First-principles data

GaAs (F-43m, No. 216), tensile loading in the [210] direction, uniaxial stress state by r²SCAN => length of the most stretched Ga–As bond at 0% tensile strain 2.455 Å, length of the most stretched Ga–As bond at 1% tensile strain 2.462 Å, length of the most stretched Ga–As bond at 2.5% tensile strain 2.474 Å, length of the most stretched Ga–As bond at 5% tensile strain 2.495 Å, length of the most stretched Ga–As bond at 7.5% tensile strain 2.518 Å, length of the most stretched Ga–As bond at 10% tensile strain 2.545 Å